DFT results

formula & symmetry & functional & L* & CIE a* & yellowness (b*) & CIELAB chroma C* \\
\hline
Ag$_6$SnBi & Pmm2, No. 25 & r²SCAN & 85 & 2 & 3 & 3 \\
NdAuGe & P6$_3$mc, No. 186 & r²SCAN & 78 & 3 & 11 & 12 \\
Pd4Cu5Si & P-1 & r²SCAN & 83 & 0.00 & 6 & 6 \\
Ba2MgAg & Cmcm & r²SCAN & 83 & -3 & 4 & 5 \\
CeNiRu$_2$B$_2$ & Cmmm, No. 65 & r²SCAN & 79 & 1 & 0.00 & 1 \\
La2InSb4 & P-4m2 & r2SCAN+rVV10 & 73 & -3 & -5 & 5 \\
SrLaAuGe & F$\bar{4}$3m, No. 216 & r²SCAN & 81 & -5 & -2 & 6 \\
CaCu4P2 & P42/mnm & r²SCAN & 74 & -3 & 2 & 4 \\
Zr$_3$Pd$_2$CuAl$_3$ & P$\bar{6}$2m, No. 189 & r²SCAN & 81 & -3 & 3 & 4 \\
BiCu$_3$Ni$_4$O$_{12}$ & Im$\bar{3}$, No. 204 & r2SCAN+U & 60 & 4 & 1 & 4 \\
Mg$_5$Ag$_6$Ge & Immm, No. 71 & r²SCAN & 87 & 3 & -1 & 3 \\
SrLa$_2$Ag$_2$ & Cmcm, No. 63 & r²SCAN & 79 & 3 & 9 & 10 \\